First-principles data

RuAl in Pm-3m, Re on Ru's site by RPBE (remark: not checked against measurements; it's magnetic in only some functionals) => E_f − E_f,min for Re sites, Ru-rich limit bounded by zero native defect formation energy 2.35 eV, E_f − E_f,min for Re sites, Al-rich limit bounded by zero native defect formation energy 0.27 eV, E_f − E_f,min for Re sites at mid-range chemical potentials 1.31 eV